Simulation summary

We ran PET-OMAD-S (machine-learned potential) on CuZr2B2 (Cmmm) and found that its bulk modulus B is 152 GPa.
We ran DFT-PBEsol on BaSrGe (F-43m) and found that its bulk modulus B is 25 GPa.
We ran DFT-PBEsol on ordered PbS0.25Se0.25Te0.5 (R3m) and found that its bulk modulus B is 50 GPa.
When MgNb2O6 (C2/m) is calculated with DFT-PBEsol, the bulk modulus B is 112 GPa.
We ran DFT-PBEsol on SrCu3 (R-3m) and found that its bulk modulus B is 62 GPa.
We ran DFT-PBEsol on ordered KTa0.75Nb0.25O3 (Im-3m) and found that its bulk modulus B is 200 GPa.
When PtTiSi (P-62m) is calculated with DFT-PBEsol, the bulk modulus B is 205 GPa.
We ran GFN1-xTB (tight binding) on ordered C2Si0.5Ge2.5 (Cm) and found that its bulk modulus B is 121 GPa.
When NiMn3 (Pm-3m) is calculated with DFT-PBEsol (remark: doubtful), the bulk modulus B is 298 GPa.
When Al5Co (Pmmm) is calculated with DFT-HSE06, the bulk modulus B is 113 GPa.
When TiAgZnAl (Pmmm) is calculated with PET-OMat-S (machine-learned potential), the bulk modulus B is 100 GPa.
When Zn2LaMgGe2 (P-3m1) is calculated with DFT-PBEsol, the bulk modulus B is 74 GPa.